Computed values

4H-silicon carbide (P6₃mc, no. 186), Al(Si)-Fᵢ complex, 4H polytype, charge -1, spin 1/2, on the hexagonal site of Si, about C1 symmetry, nucleus: C with 4 Si at 1.87 to 1.89 Å, 2.81 Å from the atom with the most spin | r2SCAN on HSE06 geometries (remark: this charge is never the stable one; in a test radical the isotropic part was over 25% off the all-electron value) | isotropic ¹³C hyperfine coupling a 27.4 MHz | axial ¹³C hyperfine coupling b (A∥ = a + 2b) 6.47 MHz
magnesium oxide (MgO), B(Mg)-B(Mg) complex, charge 0 | r²SCAN (remark: leaves out electrons in basins with no nucleus) | Bader charge of O (mean over 2 atoms 1.6 Å from the defect's centre) -1.64 e | Bader charge of O (mean over 2 atoms 2.2 Å from the defect's centre) -1.64 e | Bader charge of Mg (mean over 2 atoms 2.7 Å from the defect's centre) 1.66 e | Bader charge of O (mean over 2 atoms 2.8 Å from the defect's centre) -1.65 e | Bader charge of O (mean over 2 atoms 3.0 Å from the defect's centre) -1.64 e | Bader charge of Mg (mean over 2 atoms 3.3 Å from the defect's centre) 1.66 e
Ga-Zn-O in the amorphous phase (Ga:Zn at. ratio 2:1), Zn atom (neighbours O at 1.90, 1.98 and 2.04 Å; H at 1.72 Å; nearest metal Ga at 2.91 Å; 1.72 Å from the defect) at interstitial H (charge -1; as H on metal; nearest metals Zn at 1.7 Å, Zn at 1.7 Å, Ga at 2.5 Å, Ga at 3.1 Å and Ga at 3.3 Å) | r²SCAN (remark: such values missed their lab check; a learned potential made the glass; usually not the lowest form at this charge; includes a lasting rearrangement of the glass) | quadrupole coupling C_Q of ⁶⁷Zn 13.6 MHz | field-gradient asymmetry η 0.74
Mg diffusion along the (11-22)[1-100] symmetric tilt grain boundary in hcp Ru | GGA-PBEsol (remark: the same calculation in r2SCAN missed its lab check) | segregation energy from its most stable site in bulk Ru (negative if bound) -0.50 eV
Sb substituting for Si at the coincidence interface of tetragonal MoSi2(110) with N-terminated TiN(111), one solute atom per 0.71 nm², matched at 4:9 surface cells, rotated by 0.1°, TiN strained by 0.9% and 0.6% | RPBE (remark: the same calculation in r2SCAN missed its lab check; an idealized interface, with no sites tried inside the TiN; the fracture surfaces are metastable) | Rice-Wang change in the work of separation per solute atom (negative if embrittling) (solute on the MoSi2 fracture surface) -1.39 eV
α-cristobalite SiO₂(101) at a single-silanol coverage of 4.9 groups/nm², etch step (*O)2SiCl2 + Cl2(g) → (*O)SiCl3 + *OCl (Cl2 breaking the Si-O back bond; once the site has reacted with 1 HCl), 1.63 nm² cell | r2SCAN+rVV10 | highest occupied level of the slab (before the step, relative to vacuum) -8.18 eV | lowest unoccupied level of the slab (before the step, relative to vacuum) -1.59 eV | change in the cell's outward dipole (with the products adsorbed, from the surface before the step) 0.22 e Å
gaseous MoH2F, name: fluorodihydridomolybdenum | binary-encounter-Bethe (BEB) theory on G0W0 levels//ωB97X-D3(BJ) (remark: not checked against measurements) | total electron-impact ionization cross section at 10 eV 0.0845 Å² | total electron-impact ionization cross section at 12 eV 0.463 Å² | total electron-impact ionization cross section at 15 eV 1.52 Å² | total electron-impact ionization cross section at 20 eV 3.32 Å² | total electron-impact ionization cross section at 30 eV 5.54 Å² | total electron-impact ionization cross section at 50 eV 7.19 Å²
a Ga vacancy near the interface of pseudomorphic Al0.5Ga0.5N on GaN(0001), 6.2 Å into the GaN from interface 1, the Ga face, (0001), of GaN against Al0.5Ga0.5N, at a site bonded to 4 N | r²SCAN (remark: one site in one model; the defect moves or rebonds away from this site; a broken-symmetry spin state; the same calculation in HSE06 missed its lab check) | effective correlation energy U (charge +2) -0.38 eV | effective correlation energy U (charge +1) 0.09 eV
Ga-Zn-O in the amorphous phase (Ga:Zn at. ratio 5:1), O atom (bonded to 4 Ga; 3.10 Å from the defect) at interstitial H (charge -1; as H on metal; nearest metals Ga at 1.6 Å, Ga at 1.7 Å, Ga at 2.8 Å, Ga at 3.0 Å and Ga at 3.1 Å) | r²SCAN (remark: not checked against measurements; a learned potential made the glass; usually not the lowest form at this charge; without the cell's charged background, about 0.2 eV higher per unit of positive charge; with the core hole its sign may differ) | initial-state O 1s binding-energy shift (relative to its element's mean in the defect-free film) -0.36 eV | initial-state O 1s binding-energy shift (relative to the same atom without the defect) -0.12 eV
zincblende zinc sulfide (F4̄3m, no. 216), P(S), net spin 1 μB at charge 0 and 0 μB at charge -1 | HISS (remark: this method missed its lab check) | transition level above valence band (0/-1) 1.10 eV | transition level below conduction band (0/-1) 2.82 eV [lab value: ZnS (phase not stated): defect level above the valence band = 550 meV (for P, acceptor)]
a free-standing (101) film of 8 cation layers cut from polar orthorhombic (Pca21) Hf0.5Zr0.5O2, polar axis c, Hf and Zr in alternate planes, with 1 HF taken up on each face per 37 Å² cell | r2SCAN+rVV10 (remark: not checked against measurements; includes the effect of the field from its faces' net charge; it may have no barrier to the lower form; only metastable) | excess energy per surface area (mean of both faces, relative to the crystal and free HF at 0 K) 0.906 J/m² | energy relative to the bulk monoclinic (P21/c) phase and free HF at 0 K 298.7 meV per cation | energy above the lowest structure found for this film 32 meV per cation
pre-reaction complex of the gas-phase oxidative addition RuCl₂(CO)₂ + N₂H₄ → Ru(NH₂)₂Cl₂(CO)₂, singlet | r2SCAN-D4//ωB97X-D3(BJ) (remark: not checked against measurements) | enthalpy at 298 K relative to the separated reactants -160.1 kJ/mol
cubic platinum (Pt) (Fm3̄m, no. 225), substitutional Ni on the Pt site at the (111) intrinsic stacking fault | RPBE on r2SCAN geometries (remark: not checked against measurements) | segregation energy (on the site nearest the fault plane, negative if bound) 0.049 eV | segregation energy (on the lowest site near the fault, negative if bound) -0.012 eV
amorphous ZrSiO4, reaction Si-O + NH3 → Si-NH2 + H-O of one molecule with one Si-O bond, at one 1.68 Å bond picked as typical, with the attacked Si bonded to 4 O, and the leaving O to 2 Si and 1 Zr at angles of 87° and 123° to the bond, at the transition state | r2SCAN+rVV10 (remark: a learned potential made the glass; other bonds change too; the highest of 3 saddles; a higher saddle may lie on the way) | distance from the attacked Si to the leaving O 2.15 Å | distance from the attacked Si to the molecule's N 1.91 Å | distance from the molecule's N to the transferred H 1.02 Å | distance from the leaving O to the transferred H 2.49 Å
monoclinic ZrO2 (P21/c), Al on Zr's site next to interstitial F, charge -1, spin 1/2, about C1 symmetry, nucleus: O with 1 O at 2.07 Å and 3 Zr at 2.09 to 2.18 Å, 2.07 Å from the atom with the most spin | HSE (remark: this charge is never the stable one) | net p spin on the atom (in its PAW sphere) 0.309 electrons
Ru diffusion along the symmetrical [11̄0] tilt boundary (Σ = 3, (111) boundary plane) in face-centred cubic Cu | GGA-PBEsol (remark: the same calculation in r2SCAN missed its lab check) | activation energy including any defect formation (along [1-10]) 2.49 eV | activation energy including any defect formation (along [11-2]) 2.49 eV | activation energy in the easiest direction minus the bulk's -0.07 eV | activation energy in the easiest direction minus the bulk's, plus the segregation energy -0.05 eV
hydroxylated α-Al₂O₃(0001) surface with 15.3 bridging OH groups per nm², gain peak (mostly the O-H stretch of hydrogen-bonded OH bonded to two Al and Hf; the lower in wavenumber of 2 such) in the infrared difference spectrum (after less before, reacting groups only, field normal to the surface, 20 cm-1 line width) of the step O-H* + HfBr4 → O-HfBr3* + HBr, 1.4 nm² cell | r2SCAN+rVV10 (remark: not checked against measurements; the product may have lower forms) | infrared intensity gained (per cell, as that of one line of the same height) 4.8 km/mol
the reaction Si2H6* → SiH3SiH2* + H* on Mo(321) precovered with 5.4 Si per nm², 1.11 nm² cell | harmonic transition-state theory on RPBE//rev-vdW-DF2 (remark: an adsorbate has partly split; it may split as it lands) | log10 of the forward rate constant in s⁻¹ (200 °C) 11.7 | log10 of the forward rate constant in s⁻¹ (300 °C) 11.9 | log10 of the forward rate constant in s⁻¹ (400 °C) 12.1
F interstitial near the amorphous Al₂O₃/amorphous InGaZn₄O₇ interface, 3.7 Å into the amorphous Al2O3 from interface 1, bonded to 1 Al at charge +1, bonded to 2 Al at charge -1 | TASK (remark: one site in one model; shallow levels aren't counted) | stable charge across the gap of amorphous InGaZn4O7 -1 e
W (Pm-3n), Sb migration by the vacancy mechanism, on W's site, paired with a vacancy of W | r²SCAN | Bader charge of Sb (in the lowest state) -0.14 e | magnetic moment of Sb (in the lowest state) 0 μB | relaxation volume (in the lowest state) -3.7 Å³ | shortest Sb-W distance (in the lowest state) 2.75 Å
tetragonal TiTaN₂ (I4₁/amd, no. 141), Sb(Ta), an ordered alloy | r²SCAN | Bader charge of Sb 2.20 e | magnetic moment of Sb 0 μB | relaxation volume 6.6 Å³ | shortest Sb-N distance 2.15 Å
Ga-Zn-O in the amorphous phase (Ga:Zn at. ratio 1:2), O atom (bonded to 1 Ga and 2 Zn; 2.79 Å from the defect) at an O vacancy holding one H (charge +1; as H on metal; the missing O was bonded to 1 Ga and 2 Zn; nearest metals Ga at 1.8 Å, Zn at 1.9 Å, Zn at 2.6 Å, Zn at 3.4 Å and Ga at 3.4 Å) | r²SCAN (remark: such values missed their lab check; a learned potential made the glass; the sign means little, as η is near 1) | quadrupole coupling C_Q of ¹⁷O 2.56 MHz | field-gradient asymmetry η 0.98
(0001)-oriented hexagonal La₂O₃ with a hydroxylated surface carrying 10.0 OH sites per nm², C atom (bonded to O and 2 C) of intact adsorbed acetylacetone (enol), coverage 0.83 per nm² | r2SCAN ΔSCF on r2SCAN+rVV10 geometries (remark: not checked against measurements; one of several forms of this termination; the surface is metastable, as it has a lower form; at best metastable, as a reacted form is lower; a bond of the surface opens; a little less sure, as it converged slowly) | core-level C 1s binding-energy shift (relative to C bonded to O and 2 C in gaseous Hacac, 1.31, 1.38 and 1.49 Å from its heavy neighbours) -2.90 eV | final-state (screening) part of the C 1s shift (relative to C bonded to O and 2 C in gaseous Hacac, 1.31, 1.38 and 1.49 Å from its heavy neighbours) -1.25 eV
bixbyite indium oxide, C(O)-Hᵢ complex, net spin 1 μB at charge 0 and 0 μB at charge -1 | HSE (remark: one charge is never the lowest (negative U); such values missed their lab check) | relaxation energy (charge 0, from the geometry of charge -1) 0.84 eV | Huang Rhys factor (charge 0, from the geometry of charge -1) 23 | effective phonon energy (charge 0, along the 0/-1 configuration coordinate) 32 meV | relaxation energy (charge -1, from the geometry of charge 0) 1.01 eV | Huang Rhys factor (charge -1, from the geometry of charge 0) 24 | effective phonon energy (charge -1, along the 0/-1 configuration coordinate) 37 meV